Calculated properties

* Bi1 La4 Sb2 [#122]: r2SCAN+rVV10 cell volume per atom 33.0 Å³/atom
* Fe1 La2 N3 [#15]: DFT-r2SCAN cell volume per atom 15.2 Å³/atom
* Cl2 Cu3 F6 Ge1 [#12]: r2SCAN+U cell volume per atom 14.0 Å³/atom
* Ba1 Ce1 Rb2 S4 [#74]: r2SCAN+rVV10 cell volume per atom 30.9 Å³/atom
* Ag2 Au1 Pd6 [#69]: DFT-r2SCAN cell volume per atom 15.7 Å³/atom
* ZrMoCr4 [F-43m]: DFT-r2SCAN cell volume per atom 14.1 Å³/atom
* Ba6Pd2AgAu [R3]: DFT-r2SCAN cell volume per atom 42.8 Å³/atom
* Na2CrU2Se6 [C2/m]: r2SCAN+rVV10 cell volume per atom 26.2 Å³/atom
* AgGeSeS2 [C2/m]: r2SCAN+rVV10 cell volume per atom 23.1 Å³/atom
* C$_{13}$H$_{12}$Cl$_3$N$_3$Zn [#2]: r2SCAN+rVV10 cell volume per atom 11.0 Å³/atom
* Br4 Cd1 K1 Rb1 [#11]: r2SCAN+rVV10 cell volume per atom 35.4 Å³/atom
* In5 Sn2 [#12]: DFT-r2SCAN cell volume per atom 26.9 Å³/atom
* Ag1 F6 Fe1 Rb2 [#225]: r2SCAN+U cell volume per atom 16.3 Å³/atom
* AuBrF2 [Pnna]: r2SCAN+rVV10 cell volume per atom 18.6 Å³/atom
* Cs2AgNp3S8 [P1]: r2SCAN+rVV10 cell volume per atom 31.9 Å³/atom
* Eu3 Nb1 O7 [#2]: DFT-r2SCAN cell volume per atom 13.8 Å³/atom